{"compound": "CoMnSc2O6", "space_group": "P2_1/c", "method": "r²SCAN+U", "average on-site plus induced spin moment μ_s per Co [Bohr magnetons]": 3, "average on-site plus induced spin moment μ_s per Mn [Bohr magnetons]": 3}
{"compound": "indium(III) arsenate", "space_group": "Pnma", "method": "r²SCAN", "5s-projected electron count per In site in the occupied bands": 0.5, "occupied In 5s band center relative to the valence band maximum [eV]": -5.18, "5p-projected electron count per In site in the occupied bands": 0.7, "occupied In 5p band center relative to the valence band maximum [eV]": -3.48, "4s-projected electron count per As site in the occupied bands": 0.6, "occupied As 4s band center relative to the valence band maximum [eV]": -8.16}
{"compound": "Fe6IrPt5", "space_group": "Immm", "method": "r²SCAN", "magnetization M [Bohr magnetons per atom]": 0.00}
{"compound": "BaAu2ZnAl", "space_group": "I-4m2", "method": "r²SCAN", "interband imaginary permittivity ε″ at 3 eV": 6.8, "interband imaginary permittivity ε″ at 5 eV": 5.1}
{"compound": "Zn3Ga7", "space_group": "C2/m", "method": "r²SCAN", "interband imaginary permittivity ε″ at 0.5 eV": 162, "interband imaginary permittivity ε″ at 0.75 eV": 84, "interband imaginary permittivity ε″ at 1 eV": 42, "interband imaginary permittivity ε″ at 1.25 eV": 30, "interband imaginary permittivity ε″ at 1.5 eV": 28, "interband imaginary permittivity ε″ at 2 eV": 21}
{"compound": "Sc2TaRh9", "space_group": "P4/mmm", "method": "r²SCAN", "DOS at E_F [per eV per atom]": 0.84}
{"compound": "Hf4BiAs2P", "space_group": "P-6m2", "method": "r²SCAN", "D(E_F) with spin-orbit interaction [per eV per atom]": 0.21}
{"compound": "LaNiRhSnP", "space_group": "P4/nmm", "method": "r²SCAN", "mean atoms-in-molecules (AIM) basin volume for La [Å³]": 20.5, "mean atoms-in-molecules (AIM) basin volume for Ni [Å³]": 12.7, "mean atoms-in-molecules (AIM) basin volume for Rh [Å³]": 20.9, "mean atoms-in-molecules (AIM) basin volume for Sn [Å³]": 19.9, "mean atoms-in-molecules (AIM) basin volume for P [Å³]": 18.0}
{"compound": "MnFe2Co3", "space_group": "P4/mmm", "method": "HSE", "calculated E_gap [eV]": 0.00}
{"compound": "HfMoIr6", "space_group": "P4/mmm", "method": "r²SCAN", "E_form [eV/atom]": -0.61}
{"compound": "Mg4CuAu2", "space_group": "R-3m", "method": "r²SCAN", "remark": "metallic, and in good metals electrons carry most of the heat", "Pugh ratio (K/G)": 2.24, "speed of longitudinal sound waves [km/s]": 4.04, "transverse acoustic velocity [km/s]": 2.14, "average sound velocity [km/s]": 2.39, "Debye temperature [K]": 270, "amorphous limit of the lattice thermal conductivity [W/m-K]": 0.66}
{"compound": "Li3SmY2Se6", "space_group": "C2/m", "method": "HSE", "remark": "4f levels left out", "calculated E_g^dir [eV]": 2.90}
{"compound": "MnCoSb", "space_group": "Fm-3m", "method": "r²SCAN", "Co-site μ_spin magnitude (incl. SOC) [Bohr magnetons]": 0.87, "spin contribution to the total magnetic moment with SOC [μB per formula unit]": 3.65}
{"compound": "CoSnF4", "space_group": "P-1", "method": "r²SCAN+U", "nearest-neighbour bond length d(Co–F) [Å]": 2.01, "nearest-neighbour bond length d(Sn–F) [Å]": 2.10}
{"compound": "ZnP2N4", "space_group": "R-3", "method": "r²SCAN", "average volume per atom [Å³ per atom]": 10.6}
{"compound": "Ta2Nb3Ru2", "space_group": "C2/m", "method": "r²SCAN", "mean atoms-in-molecules (AIM) basin volume for Ta [Å³]": 15.6, "mean atoms-in-molecules (AIM) basin volume for Nb [Å³]": 15.5, "mean atoms-in-molecules (AIM) basin volume for Ru [Å³]": 19.3}